{"compound": "reaction Ir(EtCp)(chd)* → Ir(chd)* + (EtCp)* on Ir(111) precovered with 3.7 NH per nm²", "system": "1.61 nm² cell, chd: 1,3-cyclohexadiene", "method": "rev-vdW-DF2", "remark": "this method missed its lab check on clean surfaces' barriers; the layer has a lower arrangement that the search missed; the search may have missed a lower arrangement of the layer; DFT didn't follow the whole path; the saddle is mainly another motion than the bond's breaking; it binds differently on the clean surface; the clean surface's value is doubtful", "transition-state energy relative to that on the clean surface, both referenced to the gas phase [eV]": 1.07}
{"compound": "the reaction SiH3Cl* → SiH2Cl* + H* on Si-terminated tetragonal MoSi2(112) precovered with 5.6 I per nm²", "system": "1.24 nm² cell", "method": "rev-vdW-DF2", "remark": "this method missed its lab check on clean surfaces' barriers; the surface itself rearranges; the layer rearranges into a higher form than its reference, and a lower one may exist; the search may have missed a lower arrangement of the layer; it binds differently on the clean surface", "transition-state energy relative to that on the clean surface, both referenced to the gas phase [eV]": 1.01}
{"compound": "CH3OH* → CH2OH* + H* on acac-precovered Rh(211) (1.7 acac/nm²)", "system": "1.78 nm² cell, acac: acetylacetonate", "method": "rev-vdW-DF2", "remark": "this method missed its lab check on clean surfaces' barriers; the barrier may be too high, as the path starts above the reactants' lowest state; the clean surface's cell may differ in width", "transition-state energy relative to that on the clean surface, both referenced to the gas phase [eV]": 0.04}
{"compound": "reaction chd* → cyclo[CH2CHCHCHCHCH]* + H* on Ru(0001) precovered with 1.9 chd per nm²", "system": "1.59 nm² cell, chd: 1,3-cyclohexadiene", "method": "RPBE//rev-vdW-DF2", "remark": "the clean surface's cell may differ in width", "transition-state energy relative to that on the clean surface, both referenced to the gas phase [eV]": 0.89}
{"compound": "the reaction SiH2Cl2* → SiH2Cl* + Cl* on Ni/Si-terminated NiSi(111) precovered with 1.7 CH2CHCH2 per nm²", "system": "1.16 nm² cell", "method": "rev-vdW-DF2", "remark": "this method missed its lab check on clean surfaces' barriers; the saddle is mainly another motion than the bond's breaking; the clean surface's value is doubtful", "transition-state energy relative to that on the clean surface, both referenced to the gas phase [eV]": -0.28}
{"compound": "the reaction MoH2Cp2* → MoH2(cyclo[CCHCHCHCH])(Cp)* + H* on Mo(110) precovered with 10.3 CO per nm²", "system": "1.75 nm² cell", "method": "rev-vdW-DF2", "remark": "this method missed its lab check on clean surfaces' barriers; the barrier may be far too high, as the path may not begin at the reactant's lowest pose", "transition-state energy relative to that on the clean surface, both referenced to the gas phase [eV]": 2.65}
{"compound": "the reaction Ta(CH3)3Cl2* → Ta(CH3)2Cl2* + CH3* on Si-terminated TaSi2(10-12) precovered with 6.5 CH3 per nm²", "system": "1.53 nm² cell", "method": "r²SCAN+rVV10//rev-vdW-DF2", "remark": "the same calculation in rev-vdW-DF2 missed its lab check on clean surfaces' barriers; the surface itself rearranges; the layer rearranges into a higher form than its reference, and a lower one may exist; it binds differently on the clean surface", "transition-state energy relative to that on the clean surface, both referenced to the gas phase [eV]": 1.69}
{"compound": "reaction Sc(acac)3* → Sc(CH3C(O)CHC(CH2)O)(acac)2* + H* on Al/Sc-terminated Al3Sc(111) precovered with 1.5 acac per nm²", "system": "2.03 nm² cell, acac: acetylacetonate", "method": "optB88-vdW//rev-vdW-DF2", "remark": "the same calculation in rev-vdW-DF2 missed its lab check on clean surfaces' barriers; the barrier may be too high, as the path starts above the reactants' lowest state; the layer rearranges into a higher form than its reference, and a lower one may exist; it binds differently on the clean surface", "transition-state energy relative to that on the clean surface, both referenced to the gas phase [eV]": 0.73}